Calculations on BaSr6Ca [Pm-3] with r2SCAN meta-GGA yield a Bader partial charge averaged over Ba sites of -0.04 e, a Bader partial charge averaged over Sr sites of 0.19 e and a Bader partial charge averaged over Ca sites of -1.08 e.